Within HSE06 hybrid DFT, N on O's site next to Ta on Zr's site in monoclinic ZrO2 in P21/c (remark: N_O–Ta_Zr(+8) may not be converged) is found to have a binding energy (positive if they attract) (N_O(+5) + Ta_Zr(+1) + 2 h⁺ → N_O–Ta_Zr(+8)) of -0.92 eV.